Calculated properties

O vacancy with added S near the amorphous Al<sub>2</sub>O<sub>3</sub>/amorphous In<sub>3</sub>GaZn<sub>2</sub>O<sub>8</sub> interface, 0.4 angstroms inside the In<sub>3</sub>GaZn<sub>2</sub>O<sub>8</sub> (amorphous) from interface 1 by HISS (remark: one site in one model; one charge is only metastable; the glass itself may hold the carrier; the passivant doesn't stay bonded at the defect; includes a wider rearrangement of the stack; an unsure charge correction; the same calculation in HSE06 missed its lab check) => thermodynamic transition level ε(+4/+3) relative to the valence band maximum of amorphous In<sub>3</sub>GaZn<sub>2</sub>O<sub>8</sub> 3.79 eV
an O vacancy with added NH near the interface of amorphous HfO2 on amorphous In3GaZn2O8, 0.5 Å into the amorphous In3GaZn2O8 from interface 1 by HSE06 (remark: one site in one model; a metastable level; the passivant doesn't stay bonded at the defect; includes a wider rearrangement of the stack; this method missed its lab check) => thermodynamic transition level ε(+4/+3) relative to the valence band maximum of amorphous In<sub>3</sub>GaZn<sub>2</sub>O<sub>8</sub> 1.18 eV, thermodynamic transition level ε(+3/+2) relative to the valence band maximum of amorphous In<sub>3</sub>GaZn<sub>2</sub>O<sub>8</sub> 1.25 eV, thermodynamic transition level ε(+2/+1) relative to the valence band maximum of amorphous In<sub>3</sub>GaZn<sub>2</sub>O<sub>8</sub> 1.25 eV